DFT results

## wurtzite GaN alloyed with Ca and Sn at 8.33% and 8.33% of the cation sites, respectively, unstressed, disorder represented by a single Ga40Ca4Sn4N48 quasirandom cell
HSE results
remark: not checked against measurements
static relative permittivity ε_r normal to c at constant strain: 9.89
static dielectric constant along c at fixed strain: 11.50

## wurtzite GaN alloyed with Sr and Sn at 12.5% and 12.5% of the cation sites, respectively, unstressed, disorder represented by a single Ga36Sr6Sn6N48 quasirandom cell
r2SCAN+rVV10 results
remark: not checked against measurements; the gap is narrow, which makes responses unsure
static relative permittivity ε_r normal to c at constant strain: 11.45
static dielectric constant along c at fixed strain: 12.42

## wurtzite-structure AlN with 33.3% of its cation sites occupied by Lu, (0001) film, in-plane biaxial strain +3%, a single quasi-random Al32Lu16N48 configuration
r²SCAN results
remark: not checked against measurements
static relative permittivity ε_r normal to c at constant strain: 9.94
static dielectric constant along c at fixed strain: 14.17

## wurtzite AlN with Lu on 16.7% of the cation sites, (0001) film at -3% biaxial strain, one quasi-random Al40Lu8N48 cell
r2SCAN+rVV10 results
remark: not checked against measurements
static relative permittivity ε_r normal to c at constant strain: 8.32
static dielectric constant along c at fixed strain: 9.82

## wurtzite AlN with Ca on 6.25% of the cation sites and compensating vacancies on 2.08% of the N sites, stress-free, one quasi-random Al45Ca3N47 cell
r2SCAN+rVV10 results
static relative permittivity ε_r normal to c at constant strain: 8.32
static dielectric constant along c at fixed strain: 11.14

## wurtzite-structure AlN with 8.33% of its cation sites occupied by Gd, (0001) film, in-plane biaxial strain +2%, a single quasi-random Al44Gd4N48 configuration
r²SCAN results
remark: not checked against measurements
static relative permittivity ε_r normal to c at constant strain: 8.98
static dielectric constant along c at fixed strain: 10.83

## wurtzite-structure Al0.83Sc0.17N with 2.08% of its cation sites occupied by Gd, unstressed, disorder represented by a single Al39Sc8GdN48 quasirandom cell
GGA-PBEsol results
static relative permittivity ε_r normal to c at constant strain: 9.36
static dielectric constant along c at fixed strain: 11.78

## GaN in the wurtzite structure, (0001) thin film under +3% biaxial strain
DFT-LDA results
remark: not checked against measurements
static relative permittivity ε_r normal to c at constant strain: 10.75
static dielectric constant along c at fixed strain: 11.11

## wurtzite-structure AlN with 41.7% of its cation sites occupied by Sc, (0001) film, in-plane biaxial strain -2%, a single quasi-random Al28Sc20N48 configuration
r2SCAN+rVV10 results
remark: not checked against measurements
static relative permittivity ε_r normal to c at constant strain: 9.60
static dielectric constant along c at fixed strain: 12.31

## wurtzite GaN with Mg on 25% of the cation sites and W on 8.33% of the cation sites, stress-free, one quasi-random Ga32Mg12W4N48 cell
GGA-PBEsol results
remark: not checked against measurements
static relative permittivity ε_r normal to c at constant strain: 12.09
static dielectric constant along c at fixed strain: 13.49

## wurtzite-structure ZnO with 25% of its cation sites occupied by Cd, (0001) film, in-plane biaxial strain +2%, a single quasi-random Zn36Cd12O48 configuration
GGA-PBEsol results
remark: not checked against measurements; the gap is narrow, which makes responses unsure
static relative permittivity ε_r normal to c at constant strain: 12.27
static dielectric constant along c at fixed strain: 13.06

## wurtzite AlN with Mg on 16.7% of the cation sites and Hf on 16.7% of the cation sites, (0001) film at +3% biaxial strain, one quasi-random Al32Mg8Hf8N48 cell
GGA-PBEsol results
remark: not checked against measurements
static relative permittivity ε_r normal to c at constant strain: 9.94
static dielectric constant along c at fixed strain: 16.02

## wurtzite AlN with Be on 16.7% of the cation sites and Ti on 16.7% of the cation sites, stress-free, one quasi-random Al32Be8Ti8N48 cell
HSE results
static relative permittivity ε_r normal to c at constant strain: 10.18
static dielectric constant along c at fixed strain: 13.82

## wurtzite GaN alloyed with Mg and Zr at 12.5% and 12.5% of the cation sites, respectively, unstressed, disorder represented by a single Ga36Mg6Zr6N48 quasirandom cell
r2SCAN+rVV10 results
remark: not checked against measurements
static relative permittivity ε_r normal to c at constant strain: 10.40
static dielectric constant along c at fixed strain: 13.19

## wurtzite GaN doped with Ca on 6.25% of cation sites and charge-compensated by vacancies on 2.08% of the N sites, unstressed, disorder represented by a single Ga45Ca3N47 quasirandom cell
r2SCAN+rVV10 results
remark: not checked against measurements
static relative permittivity ε_r normal to c at constant strain: 10.11
static dielectric constant along c at fixed strain: 11.35

## w-AlN with 6.25% Zr and 2.08% compensating vacancies on the cation sublattice, (0001) film, in-plane biaxial strain -3%, a single quasi-random Al44Zr3N48 configuration
DFT-LDA results
remark: not checked against measurements
static relative permittivity ε_r normal to c at constant strain: 8.42
static dielectric constant along c at fixed strain: 11.74

## wurtzite-structure Al0.67Sc0.33N with 16.7% of its cation sites occupied by La, unstressed, disorder represented by a single Al24Sc16La8N48 quasirandom cell
HSE results
static relative permittivity ε_r normal to c at constant strain: 12.86
static dielectric constant along c at fixed strain: 16.27

## wurtzite-structure GaN with 16.7% of its cation sites occupied by Sb, unstressed, disorder represented by a single Ga40Sb8N48 quasirandom cell
HSE results
remark: not checked against measurements
static relative permittivity ε_r normal to c at constant strain: 16.26
static dielectric constant along c at fixed strain: 16.81

## wurtzite AlN alloyed with Mg and Si at 16.7% and 16.7% of the cation sites, respectively, (0001) film, in-plane biaxial strain -1%, a single quasi-random Al32Mg8Si8N48 configuration
GGA-PBEsol results
remark: not checked against measurements
static relative permittivity ε_r normal to c at constant strain: 8.45
static dielectric constant along c at fixed strain: 9.87

## wurtzite GaN alloyed with Li and P at 8.33% and 8.33% of the cation sites, respectively, unstressed, disorder represented by a single Ga40Li4P4N48 quasirandom cell
r2SCAN+rVV10 results
remark: not checked against measurements
static relative permittivity ε_r normal to c at constant strain: 10.87
static dielectric constant along c at fixed strain: 12.58

## wurtzite AlN with Ga on 4.17% of the cation sites and Lu on 4.17% of the cation sites, stress-free, one quasi-random Al44Ga2Lu2N48 cell
GGA-PBEsol results
static relative permittivity ε_r normal to c at constant strain: 8.56
static dielectric constant along c at fixed strain: 10.17

## wurtzite Al0.67Sc0.33N alloyed with Mg and Hf at 4.17% and 4.17% of the cation sites, respectively, unstressed, disorder represented by a single Al28Sc16Hf2Mg2N48 quasirandom cell
r2SCAN+rVV10 results
static relative permittivity ε_r normal to c at constant strain: 9.60
static dielectric constant along c at fixed strain: 13.61

## O-doped wurtzite AlN with O on 6.25% of anion sites and charge-compensating vacancies on 2.08% of cation sites, Al47N45O3 supercell, +2% biaxial strain in the (0001) film plane
DFT-LDA results
remark: not checked against measurements
static relative permittivity ε_r normal to c at constant strain: 8.16
static dielectric constant along c at fixed strain: 10.35

## wurtzite-structure GaN with 4.17% of its cation sites occupied by Sc, unstressed, disorder represented by a single Ga46Sc2N48 quasirandom cell
r2SCAN+rVV10 results
remark: not checked against measurements
static relative permittivity ε_r normal to c at constant strain: 9.70
static dielectric constant along c at fixed strain: 10.79